Computed values

CuAl2 [I4/mcm], Hf migration by the vacancy mechanism, on Al's site, paired with a vacancy of Al by r2SCAN (remark: not checked against measurements; activation energies built on it missed their lab check) => E<sub>m</sub> in the (110) plane 1.83 eV, upper bound on the migration barrier for three-dimensional diffusion 3.05 eV, E<sub>saddle</sub>,max (solute hops) − E<sub>min</sub> (solute–vacancy pair) 1.83 eV
aqueous-phase scission of the silicon–oxygen bond in Si(OH)F<sub>2</sub>-OSiH<sub>3</sub> (a molecular model for SiO<sub>2</sub>) by the HF<sub>2</sub>⁻ ion, 1 M etchant, 3 more waters treated explicitly, associative channel by ωB97M-V/SMD//B3LYP-D4 (remark: this method missed its lab check) => ΔG<sub>TS4</sub> relative to the sum of the isolated reactants (Si-O scission, T = 25 °C) 0.0 kJ/mol, Gibbs free energy of the product complex relative to the separated reactants at 25 °C -19.0 kJ/mol
monoclinic HfO2 [P21/c], S on O's site, on the O site with 3 Hf neighbours at a mean 2.08 Å, net spin 0 μB at charge +8 and 1 μB at charge +7 by HISS (remark: it has rearranged away from the named sites; the same atoms are lower as another defect; one charge is never the lowest (negative U); an unsure charge correction; this method missed its lab check) => (7+/8+) level relative to the valence band maximum 1.94 eV, (7+/8+) level's depth below the conduction band minimum 4.64 eV
RhAl [Pm-3m], free-standing 1.94 nm thick (100) film, 13 atomic layers, both faces Al-terminated by RPBE on rescaled r2SCAN geometries (remark: not checked against measurements) => excess energy with respect to bulk at 0 K with metallic aluminum as the reference for surplus atoms 0.131 eV/atom, surface energy per nominal area at 0 K (excess atoms referenced to Al metal) 1.50 J m⁻²
diamond cubic Si [Fd-3m, no. 227], rhenium at an interstitial site, charge 0, spin 1/2, about D2 symmetry, nucleus: Si with 4 Si at 2.32 to 2.39 Å and 1 Re at 2.45 Å, 2.45 Å from the atom with the most spin, mean of 4 alike by r2SCAN on HSE06 geometries (remark: sensitive to the k-mesh) => spin density integrated over the atom's Voronoi cell 0.081 electrons
RuAl [Pm-3m, no. 221], aluminum on the ruthenium site by RPBE + dilute-defect thermodynamics with r2SCAN vibrations (remark: not checked against measurements; uses lower magnetic states in which it wasn't relaxed) => log10 of the equilibrium defect site fraction (per lattice site) at 400 °C, on-stoichiometry -7.4, log10 c<sub>eq</sub> (per lattice site) at 400 °C, Al-rich by 0.2 at.% -2.7, log10 c<sub>eq</sub> (per lattice site) at 400 °C, Ru-rich by 0.2 at.% -12.0
L12 Al<sub>3</sub>Sc [Pm-3m, no. 221], structure optimized with r2SCAN by HSE06 + Boltzmann transport with a constant mean free path (remark: not checked against measurements) => orbital magnetoresistance with the field perpendicular to the current (three-axis average, field × mean free path = 100 T nm) 0.44 %, orbital magnetoresistance with the field perpendicular to the current (three-axis average, field × mean free path = 1000 T nm) 18 %, orbital Δρ<sub>∥</sub>/ρ<sub>0</sub> averaged over three axes at Bℓ = 100 T·nm 0.29 %, orbital Δρ<sub>∥</sub>/ρ<sub>0</sub> averaged over three axes at Bℓ = 1000 T·nm 11 %
amorphous Al<sub>2</sub>O<sub>3</sub> surface with an OH density of 7.2 nm⁻², reaction O-[C5H15N2Si]* + MoO2Cl2 → O-MoO2Cl* + [C5H15N2Si]Cl at a full inhibitor layer of tris(dimethylamino)(methyl)silane (bound by SiMe(NMe2)3 + H* → SiC5H15N2* + C2H7N; 1.8 per nm²), less one molecule per cell,, slab cell with a surface area of 1.11 nm² by r2SCAN+rVV10 (remark: an unconfirmed saddle; one patch of a glass that a learned potential made; the slab has a lower form) => Si–Cl distance between the reacting atoms in the transition state 2.14 angstrom, Mo–O distance between the reacting atoms in the transition state 1.89 angstrom, Si–O distance between the reacting atoms in the transition state 2.15 angstrom, Mo–Cl distance between the reacting atoms in the transition state 3.26 angstrom
bare (110) face of molybdenum, reaction MoO2Cl2 → MoOCl2* + O* at a full inhibitor layer of butanal (bound by butanal → C4H7O* + ½ H2; 5.9 per nm²), slab cell with a surface area of 1.54 nm² by rev-vdW-DF2//r2SCAN+rVV10 (remark: not checked against measurements; from a constrained structure, not a true saddle; the top may be a constrained point on the way into the layer) => transition-state energy relative to the separated reactants 0.76 eV, E<sub>TS</sub>(inhibited) − E<sub>TS</sub>(uninhibited), each at its best site 5.41 eV
bare Ru(0001), reaction Ru(chd)(CO)3 → C9H7O3Ru* + H* (by C-H scission; Ru(chd)(CO)3 = tricarbonyl(1,3-cyclohexadiene)ruthenium) at a full inhibitor layer of butanal (bound by butanal → C4H7O* + ½ H2; 3.8 per nm²), less one molecule per cell,, 1.57 nm² cell, gas at 10 Pa by transition-state theory on rev-vdW-DF2//r2SCAN+rVV10 (remark: not checked against measurements; an unconfirmed saddle; assumes that the H is carried off; the inhibitors move aside, over an unknown barrier; with estimated vibrations) => log10 of the net turnover frequency in s⁻¹ at 150 °C, neglecting competing reactions -4.3, log10 of the net turnover frequency in s⁻¹ at 250 °C, neglecting competing reactions -4.2, log10 of the net turnover frequency in s⁻¹ at 350 °C, neglecting competing reactions -4.1
wurtzite AlN co-doped with Mg (8.33% of cation sites) and Ge (8.33% of cation sites), zero stress, single Al<sub>40</sub>Mg<sub>4</sub>Ge<sub>4</sub>N<sub>48</sub> SQS, monodomain state by r2SCAN+rVV10 (remark: not checked against measurements) => piezoelectric coefficient e<sub>33</sub> 1.46 C m⁻², piezoelectric coefficient e<sub>31</sub> -0.58 C m⁻², piezoelectric coefficient e<sub>15</sub> -0.33 C m⁻², piezoelectric stress constant e<sub>31</sub>,f of a clamped thin film -1.00 C m⁻²
ZrCp(NMe2)3 adsorbed on bare monoclinic ZrO2(-111), coverage 0.75 per nm², intact by r2SCAN+rVV10 => net Bader charge of the adsorbate 0.08 e, adsorption-induced vacuum level shift -1.04 eV
amorphous SiO2 of low density, one Ne atom, at one cell's bottleneck, in a ring of 9 Si and 9 O atoms, centred 2.68 Å from the nearest atom of the undisturbed glass, closest contact Ne to O 2.74 Å, at the transition state by r2SCAN+rVV10 (remark: the glass is a bond-switching model) => harmonic wavenumber ν̃ of the highest-frequency guest mode in a rigid glass matrix 140 cm⁻¹, ω<sub>harm</sub> of the guest (2nd highest mode, fixed host) 40 cm⁻¹
gaseous InMe(dmp)⁻, singlet, anion of: (3-dimethylaminopropyl)(methyl)indium by ωB97X-D3(BJ) => charge on the In atom from Hirshfeld population analysis (HPA) -0.16 e, total Hirshfeld charge of the methyl group -0.42 e, Hirshfeld charge on the 3-dimethylaminopropyl ligand -0.42 e
Ir on Ta's site in amorphous TaN, mean over sites by r2SCAN (remark: not checked against measurements; a learned potential made the glass; some hops don't start from their lowest state; sites were chosen for an easy hop of the host's atom) => E<sub>m</sub> (hop into adjacent Ta vacancy) 0.58 eV
initially clean W(110) after adsorption of 21.2 O atoms per nm², reaction H2O(g) → O(surface) + H2(g), A = 0.85 nm² per surface cell by RPBE//r2SCAN+rVV10 (remark: r2SCAN+rVV10 missed its lab check; a rebuilt layer, which a real surface needn't reach; this coverage is unstable against its neighbours, or a lower structure was missed) => mean energy change of the reaction on going from zero to this coverage -0.65 eV
hydrogen interstitial (H_i) in a-In-Ga-Zn-O with In:Ga:Zn = 1:2:1, 32 potential electron traps sampled, Fermi level at the conduction band bottom by HISS (remark: a learned potential made the glass) => proportion of sites with equilibrium charge state +1 81 %, proportion of sites with equilibrium charge state -1 19 %
near-interface V_O, monoclinic HfO<sub>2</sub>(001) on amorphous SiO<sub>2</sub>, z = 3.4 Å into a-SiO<sub>2</sub> (z = 0 at interface 1), bonding neighbors: 2 Si by HSE06 (remark: one site in one model; one charge is only metastable; this method missed its lab check; includes rebonding) => unrelaxed (vertical) level for charge -2→-1, measured up from the VBM of monoclinic HfO<sub>2</sub> 3.72 eV, structural relaxation energy after vertical charging, q = -2 to q = -1 2.03 eV, ΔQ (-1/-2) 16.3 amu^½ Å
an isolated pair of neutral Rb and Lu atoms, lowest electronic state found, head-on collision, by centre-of-mass energy by scalar-relativistic LDA (remark: not checked against measurements) => r<sub>min</sub> at 1 eV 2.457 angstrom, r<sub>min</sub> at 3 eV 2.154 angstrom, r<sub>min</sub> at 10 eV 1.806 angstrom, r<sub>min</sub> at 30 eV 1.497 angstrom, r<sub>min</sub> at 100 eV 1.182 angstrom, r<sub>min</sub> at 300 eV 0.925 angstrom
4H-SiC [P6<sub>3</sub>mc, no. 186], chromium incorporated on the carbon sublattice, off-site Cr_C(k) center in the 4H lattice, similar to a vacancy-interstitial complex, q = +1, spin state 2S = 3 by PBEsol (remark: from a small supercell, whose images affect the defect strongly) => shortest Cr–C distance among the neighbors of Cr and of its initial site 2.10 angstrom, radial force constant for the shortest Cr–C contact (counting C atoms neighbouring Cr or its unrelaxed site) 7.0 eV/Å², distance r(Cr–C) for the 2nd to 3rd nearest of the C atoms adjacent to Cr or to its site before relaxation 2.12 angstrom, spring constant for stretching between chromium and each of the 2nd through 3rd closest carbon atoms adjacent to it or to its initial position 6.0 eV/Å², distance r(Cr–Si) to the 2 nearest Si atoms adjacent to Cr or to its site before relaxation 2.19 angstrom, Cr–Si stretching force constant for the 2 nearest Si atoms among the neighbors of Cr and of its initial site 13.2 eV/Å²
gaseous AlMe2(Me-amd), name: (N,N'-dimethylacetamidinato)dimethylaluminium by B2GP-PLYP-D3(BJ)//ωB97X-D3(BJ) (remark: not checked against measurements; the ion is at best metastable) => anion VDE 0.37 eV
LuPtAs [P63/mmc], r2SCAN structure by r2SCAN+SOC + Boltzmann transport with a constant relaxation time (remark: the same calculation in r2SCAN missed its lab check on Hall coefficients for a constant mean free path; so anisotropic that a polycrystal's value can lie far from the mean) => normal Hall coefficient at 295 K (low field along a, negative for n-type conduction) -5.04 ×10⁻¹⁰ m³/C, weak-field ordinary Hall constant at 295 K for a c-axis field (positive if hole-like) 20.6 ×10⁻¹⁰ m³/C, direction-averaged initial slope dρ_H/dB of the ordinary Hall resistivity at 295 K (negative if electron-like) 3.50 ×10⁻¹⁰ m³/C
Pd<sub>2</sub>Si [P-62m, no. 189], palladium on the silicon site, Wyckoff position 1b (Si) by RPBE + dilute-defect thermodynamics (remark: not checked against measurements; the crystal distorts easily, so it may depend on the cell; a host atom left its site as it relaxed; may depend on the cell's size) => effective defect formation energy in the stoichiometric compound at low temperature 3.00 eV
cubic GaP, zirconium incorporated on the gallium sublattice, [defect] = 1×10²⁰ cm⁻³, q = +1, ignoring scattering from mobile carriers by HSE06 (partly with r2SCAN force constants) + T-matrix and Boltzmann transport (remark: the same calculation in r2SCAN missed its lab check on dopants that give free carriers; the defect's scattering is probably a little low; from a small supercell, whose images affect the defect strongly) => defect contribution to the mean phonon scattering rate at 0.5 THz 0.035 ns⁻¹, defect contribution to the mean phonon scattering rate at 1 THz 0.65 ns⁻¹, defect contribution to the mean phonon scattering rate at 1.5 THz 4.7 ns⁻¹, defect contribution to the mean phonon scattering rate at 2 THz 33 ns⁻¹, defect contribution to the mean phonon scattering rate at 3 THz 86 ns⁻¹